{"compound": "ZrGeSi", "space_group": "Cmcm", "method": "r²SCAN", "formation enthalpy [eV/atom]": -0.65}
{"compound": "SrPtGe3(103) surface", "space_group": "I4mm", "method": "r2SCAN+rVV10", "γ_surf [J m-2]": 1.08}
{"compound": "TlSbO3", "space_group": "P-31m", "method": "r2SCAN+rVV10", "formation enthalpy [eV/atom]": -1.40}
{"compound": "LaPt2Sn", "space_group": "P63/mmc", "method": "r²SCAN", "formation enthalpy [eV/atom]": -1.01}
{"compound": "Mo3P7", "space_group": "Im-3m", "method": "r²SCAN", "formation enthalpy [eV/atom]": -0.32}
{"compound": "W2N3", "space_group": "R-3m", "method": "r²SCAN", "ρ_calc [g/cm^3]": 12.13, "cohesive energy (E_coh) [eV/atom]": 6.18, "DOS at EF [per eV per atom]": 0.331}
{"compound": "Na2SnTeO6", "space_group": "P6_322", "method": "r²SCAN", "calculated Eg^dir [eV]": 3.52}
{"compound": "Mg2Pt", "space_group": "I4/mmm", "system": "(001) surface", "method": "r²SCAN", "workfunction [eV]": 3.03}
{"compound": "Sr2PCl", "space_group": "I4_1/amd", "method": "r2SCAN+rVV10", "volume [Å^3/atom]": 29.1}
{"compound": "Li2SnTe3", "space_group": "C2/m", "method": "r2SCAN+rVV10", "formation enthalpy [eV/atom]": -0.62}
{"compound": "anti-Th3P4-type Y4Sb3(110) surface", "method": "PBE", "γ_surf [J m-2]": 0.96}
{"compound": "BOCl(011) surface", "space_group": "Pca2_1", "method": "r2SCAN+D4", "remark": "may be polar", "γ_surf [J m-2]": 0.25}
{"compound": "CHFClI as modeled", "method": "r2SCAN-D4", "E_lat [kJ mol⁻¹]": 44.9, "molar volume [cm³/mol]": 63.6, "mass density (ρ) [g/cm^3]": 3.06}
{"compound": "Rb2BaCdF6", "space_group": "P21", "method": "r²SCAN", "ρ_calc [g/cm^3]": 4.47, "cohesive energy (E_coh) [eV/atom]": 4.13}
{"compound": "tantalum-doped MoS2 with a dopant concentration of 10^20.7 cm⁻³, grown at 1100 °C and anion share 0.8", "method": "VASP (PBEsol)", "remark": "in holes, at the solubility limit", "log10 doping limit (cm⁻³)": 21.03}
{"compound": "threefold vacancy beside Nb and Si in HfO2 at Δμ(O) = −3 eV", "method": "VASP (PBEsol, Makov-Payne)", "first-electron relaxation energy [eV]": 0.860, "E_opt of the first trapped electron [eV]": 2.53, "effective U [eV]": 0.462, "binding energy E_bind [eV]": 0.389}